Mo((CH3)3CN)2(N(CH3)2) adsorbed on Mo(111) was studied in rev-vdW-DF2 (remark: this method missed its lab check), where its E_form using solid Mo and CH4, NH3 and H2 gases as references equals 3.44 eV.
Within LAK + Boltzmann transport with a constant mean free path, B7ReY3 in Cmcm, No. 63 (r²SCAN meta-GGA geometry, axes labelled b, c, a from longest to shortest) (remark: not checked against measurements) is found to have a Δρ_⊥/ρ_0 (orbital, averaged over three axes, Bλ = 100 T·nm) of 2.8 %, a Δρ_⊥/ρ_0 (orbital, averaged over three axes, Bλ = 1000 T·nm) of 77 %, an ordinary (orbital) longitudinal magnetoresistance averaged over three axes at a field–mean-free-path product of 100 T nm of 1.4 % and an ordinary (orbital) longitudinal magnetoresistance averaged over three axes at a field–mean-free-path product of 1000 T nm of 27 %.
Within DD-PBE0 on HSE06 geometries, the V_In–W_In center in GaInO4Zn in P2/m, No. 10 (Ga and Zn ordered in rows, charge +1, spin 1/2, on the In site with 6 O at a mean 2.19 Å and the In site with 6 O at a mean 2.19 Å, about C1 symmetry, nucleus: Zn with 5 O at 1.97 to 2.20 Å, 2.02 Å from the atom with the most spin) (remark: the isotropic part lacks core polarization) is found to have an a_iso(⁶⁷Zn) of -17.7 MHz and a Zn-67 anisotropic HFCC A_dip (A∥ = A_iso + 2A_dip) of 1.95 MHz.
gaseous Se(SiMe3) (name: (trimethylsilyl)selenium) was studied in CCSD(T)//ωB97X-D3(BJ) (remark: not checked against measurements), where its vertical ionisation energy (VIE) equals 8.72 eV, its first adiabatic ionization energy equals 8.47 eV, its vertical first electron affinity equals 2.27 eV, its AEA equals 2.51 eV and its anion VDE equals 2.71 eV.
Within HSE06, O-site N complexed with added H near the boundary between amorphous Al2O3 and the (001) face of bixbyite In2O3 (located in bixbyite-type In2O3 at a distance of 7.2 Å from interface 1) (remark: one site in one model; the passivant doesn't stay bonded at the defect) is found to have a net spin moment, q = +4 of 2 Bohr magnetons and a largest Hirshfeld-projected spin on any one atom, an N atom, charge state +4 of 1.05 Bohr magnetons.
Within DLPNO-CCSD(T)/CBS//B3LYP-D4 plus ωB97M-V/SMD solvation, the aqueous reaction SiF3(Si(SiH3)3) + H2O → SiF3(OH) + SiH(SiH3)3 (undissociated molecules at 1 mol/L in pure water, no explicit solvent) (remark: checked against only a few measurements) is found to have a Gibbs free energy of reaction at 25 °C of -107.5 kJ mol⁻¹.
dimethylamine (DMA) on clean Co(0001) (1.19 intact molecules per nm²) was studied in vdW-DF2 (remark: the same calculation in r2SCAN+rVV10 missed its lab check), where its adsorbate binding energy E_b (more negative = stronger binding) equals -0.78 eV.
MoH2Cp2 adsorbed on Si-terminated hexagonal MoSi2(10-11) was studied in RPBE//rev-vdW-DF2 (remark: the same calculation in rev-vdW-DF2 missed its lab check), where its adsorption energy ΔE_ads (exothermic negative) equals 0.03 eV and its reaction energy of formation from solid molybdenum, gaseous CH4 and gaseous H2 equals 13.14 eV.
Within r2SCAN, Ba_Ga in GaN (remark: the spin is unsure) is found to have an unpaired electron count at charge 0 of 1, an unpaired electron count at charge -1 of 0.0 and an on-site magnetic moment of Ba in the 0 charge state, integrated over the PAW sphere of 0.06 Bohr magnetons.
Within HSE06 on r²SCAN geometries, an H atom (neighbours Zn at 1.73 Å (which has 4 O), Ga at 1.74 Å (4 O); nearest O at 2.52 and 2.57 Å) at an O vacancy holding one H (charge -1; as H on metal; the missing O was bonded to 2 In, 1 Ga and 1 Zn; nearest metals Zn at 1.8 Å, In at 1.8 Å, Zn at 2.5 Å, In at 2.7 Å and In at 3.5 Å) in amorphous In-Ga-Zn oxide (In:Ga:Zn = 4:1:1) (remark: such values missed their lab check, which had only other elements; a learned potential made the glass; it may ionize in a larger cell; metals trap two of the electrons, and in HSE06 such forms are almost never as stable as charge +1) is found to have a C_Q (e²qQ/h) of ²H of 0.054 MHz and an electric-field-gradient (EFG) asymmetry η of 0.31.
the aqueous cleavage of the Al-O bond of Al(OH)2(H2O)-OAl(OH)2(H2O) (a cluster model of Al2O3) by oxalic acid (3 further explicit waters, etchant at 1 mol/L, a path on which the metal first binds the new group) was studied in PBE0-D3(BJ)/SMD//B3LYP-D4 (remark: this method missed its lab check; includes the metal's uptake of water; the metal may hold too few waters; forms with a further bridge, which can be much lower, were left out), where its complexation free energy at 25 °C (reactant complex minus separated reactants) equals -17.3 kJ mol⁻¹, its relative Gibbs free energy of TS1 (Al-O bond forming and 2 H transfers, 25 °C, separated reactants set to zero) equals -0.9 kJ mol⁻¹, its relative free energy ΔG of IM1 at 25 °C (bond still intact, new ligand other than water at the metal centre, separated reactants taken as zero) equals -44.8 kJ mol⁻¹, its Gibbs energy of the 2nd intermediate with respect to the infinitely separated reactants at 25 °C (bond retained, new group other than water coordinated to the metal) equals -104.3 kJ mol⁻¹, its relative Gibbs energy of TS3 (Al-O scission, 25 °C, separated reactants = 0) equals -30.9 kJ mol⁻¹ and its ΔG of the product complex vs. separated reactants (25 °C) equals -70.6 kJ mol⁻¹.
Within ωB97M-V//PBE0-D3(BJ), the gas-phase reaction In(Me-amd) + H2O → In(OH) + HMe-amd (Me-amd: N,N'-dimethylacetamidinato) (remark: not checked against measurements) is found to have a ΔH(298 K) of reaction of 14.1 kJ mol⁻¹, a ΔG (298 K, 1 bar) of 10 kJ mol⁻¹, a ΔG (500 K, 1 bar) of 6 kJ mol⁻¹ and a ΔG (700 K, 1 bar) of 2 kJ mol⁻¹.
C_Zr in ferroelectric orthorhombic O2Zr was studied in DD-RSH-CAM (remark: a charge may not be stable; the carriers may be the host's own), where its E(4+/3+) - E_VBM equals 1.39 eV, its E_CBM - E(4+/3+) equals 5.08 eV, its E(3+/2+) - E_VBM equals 1.52 eV and its E_CBM - E(3+/2+) equals 4.95 eV.
A vanadium dopant on an In site in InP (charge q = 0, 2S = 2) was studied in PBEsol (partly with r²SCAN force constants) + T-matrix (remark: not checked against measurements; leaves out scattering by the defect's spin or reorientation), where its phonon-scattering resonance frequency f_res equals 2.8 THz.
Fe on Al's site in α-Al2O3 in R-3c (net spin 4 μB at charge +1 and 5 μB at charge 0, in a metastable form at charge +1) was studied in DD-r²SCAN, where its mass-weighted structural difference ΔQ = (Σ m_i ΔR_i²)^½ between charge states +1 and 0 equals 1.35 amu^½ Å and its maximum displacement of any atom between the q = +1 and q = 0 geometries equals 0.12 Å.
Within HSE06, Si on Ga's site in zinc-blende GaP in F-43m (remark: this method missed its lab check) is found to have a maximum stable charge state of 1 e and a lowest thermodynamically stable charge state of 0.00 e.
the oxidative-addition channel of the gas-phase Ir(acac)(CO) + SiH2Cl2 reaction leading to Ir(SiH2Cl)(acac)Cl(CO) (acac: acetylacetonate) was studied in ωB97M-V//ωB97X-D3(BJ) (remark: this method missed its lab check on transition metals' reaction enthalpies), where its molar reaction enthalpy Δ_rH at T = 298 K equals -193.4 kJ mol⁻¹, its ΔG of reaction at 100 °C and 1 bar equals -127.5 kJ mol⁻¹, its ΔG of reaction at 200 °C and 1 bar equals -108.9 kJ mol⁻¹, its ΔG of reaction at 300 °C and 1 bar equals -90.4 kJ mol⁻¹ and its ΔG of reaction at 400 °C and 1 bar equals -72.0 kJ mol⁻¹.
An In atom (bonded to 5 O and 1 H; to 6 O without the defect; 2.16 Å from the defect) at an O vacancy holding two H (charge 0; as two H on metals; the missing O was bonded to 2 In, 1 Ga and 1 Zn; nearest metals Zn at 1.9 Å, In at 2.2 Å, Ga at 2.3 Å, In at 2.6 Å and Zn at 3.1 Å) in amorphous In-Ga-Zn-O (In:Ga:Zn = 2:1:2) was studied in r2SCAN (remark: not checked against measurements; a learned potential made the glass; includes a lasting rearrangement of the glass; with the core hole its sign may differ), where its initial-state ΔBE(In 1s) vs. the In mean in the defect-free film equals 0.57 eV and its In 1s binding energy shift in the initial-state approximation, relative to the same atom without the defect equals 0.40 eV.
polar orthorhombic (Pca21) HfO2 with Gd on 6.25% of the cation sites, Sc on 6.25% of the cation sites and compensating vacancies on 3.12% of the O sites (stress-free, one quasi-random Hf28Gd2Sc2O62 cell) was studied in PBEsol, where its tr(ε^S)/3 (static, relative) equals 22.5, its ε_aa(0) at fixed strain, a being the long axis equals 20.1, its static dielectric tensor component ε_22 at constant strain equals 23.3 and its κ along the polar axis c (static, fixed strain) equals 24.0.
Within PBE0-D3(BJ)//ωB97X-D3(BJ), gaseous V(OH) (name: hydroxovanadium) (remark: not checked against measurements) is found to have a vertical ionisation energy (VIE) of 7.02 eV, a first adiabatic ionization energy of 6.88 eV, a vertical first electron affinity of 0.54 eV, an AEA of 0.57 eV and an anion VDE of 0.61 eV.
Within r²SCAN+rVV10, titanium ad-atom on a free-standing GaS sheet one layer thick (remark: such values missed their lab check) is found to have an E(2+/+) - E_VBM of 0.22 eV, an E_CBM - E(2+/+) of 2.59 eV, a CTL (+2/+1) w.r.t. vacuum of -6.28 eV, an E(+/0) - E_VBM of 1.00 eV, an E_CBM - E(+/0) of 1.81 eV and a CTL (+1/0) w.r.t. vacuum of -5.49 eV.
Within non-spin-polarized r²SCAN+rVV10//rev-vdW-DF2, the reaction Ir(C2H5)(CO)3* + H* → Ir(CO)3* + C2H6* on IrAl(110) (remark: the same calculation in rev-vdW-DF2 missed its lab check; these minima needn't be the lowest) is found to have a forward E_b with the local minimum just ahead of the TS on the path as initial state of 0.438 eV and an E_a,rev from the local minimum directly following the TS of 1.053 eV.
Within ωB97X-D3(BJ), gaseous Cr(PF3) (name: (trifluorophosphine)chromium) is found to have a ZPE of 0.252 eV, a lowest harmonic vibrational frequency of 32 1/cm and a maximum harmonic vibrational wavenumber of 898 1/cm.
Within r²SCAN+rVV10, wurtzite AlN with 33.3% Y on the cation sublattice ((0001)-oriented film at -2% biaxial strain, single Al32Y16N48 special quasirandom structure) (remark: not checked against measurements) is found to have a unit-cell dimension a of 3.279 Å and a c-axis lattice constant of 5.280 Å.
Within ωB97M-V//ωB97X-D3(BJ), PI⁻ → I⁻ + P (gas phase) (remark: not checked against measurements) is found to have a 0 K dissociation energy of 0.68 eV.
Within r²SCAN+rVV10, the reaction Si-H + NH3 → Si-NH2 + H2 of one molecule with one Si-H bond in hydrogenated amorphous silicon nitride (SiN:H) with 20% H (modelled as Si44N62H26) (at one 1.48 Å bond picked as typical, with the attacked Si bonded to H at 1.48, N at 1.73, N at 1.74 and N at 1.81 Å, and the leaving H to 1 Si, before the molecule comes) (remark: the glass is a bond-switching model) is found to have a net atomic charge on the attacked Si (Bader) of 2.97 e and a leaving H Bader charge of -0.68 e.
Within rev-vdW-DF2, the band of the O-H stretch of hydrogen-bonded OH bonded to two Hf (one mode per cell) at the reacting site before the step O-H* + ZnEt2 → O-ZnEt* + C2H6 on hydroxylated (-111) face of monoclinic-phase HfO2 with singly coordinated OH at 2.3 nm⁻² and bridging OH at 2.3 nm⁻² (cell area 1.3 nm²) (remark: such values missed their lab check in r2SCAN+rVV10) is found to have a harmonic frequency of 2950 1/cm.
the gas-phase dissociative ionization e⁻ + ZnHMe → ZnH⁺ + CH3 + 2 e⁻ was studied in ωB97M-V//ωB97X-D3(BJ) (remark: not checked against measurements), where its thermochemical threshold at 0 K equals 10.97 eV.
the gas-phase atomization of GaBr to Ga + Br was studied in PBE0-D3(BJ)//ωB97X-D3(BJ) (remark: not checked against measurements), where its bond dissociation energy at 0 K equals 4.17 eV.
The F_i–Sn_Si center in low quartz (O2Si) (q = -1) was studied in r2SCAN, where its 2-atom average of the O net atomic charge (Bader) at 2.1 Å from the defect center equals -1.45 e, its net atomic charge from Bader analysis for one O atom 2.3 Å from the center of the defect equals -1.47 e, its net atomic charge from Bader analysis for one Si atom 2.7 Å from the center of the defect equals 3.21 e, its net atomic charge from Bader analysis for one Si atom 3.0 Å from the center of the defect equals 3.22 e, its O QTAIM charge (single atom, 3.0 Å from the defect centre, lower-valued of 2 site types there) equals -1.62 e and its Bader charge of one O atom 3.0 Å from the defect center (higher value of the 2 types at that distance) equals -1.47 e.
Within r²SCAN+rVV10 + harmonic transition-state theory on rescaled rev-vdW-DF2 geometries and vibrations, inward diffusion of N at the Rh(110) surface (1.6 N atoms/nm², from its most stable site up to 2.15 Å deep to that 2.15 to 4.3 Å deep) (remark: run without spin, though it may be magnetic) is found to have a log10 of the rate coefficient in 1/s at 200 °C of -12.0, a log10 of the rate coefficient in 1/s at 300 °C of -7.7 and a log10 of the rate coefficient in 1/s at 400 °C of -4.6.
Within vdW-DF2, MoCl5 adsorbed on bare RuO2(110) (coverage 0.85 per nm², intact) (remark: at best metastable, as a reacted form is lower in r2SCAN+rVV10) is found to have a shortest bond from adsorbate Cl to surface Ru of 2.50 Å.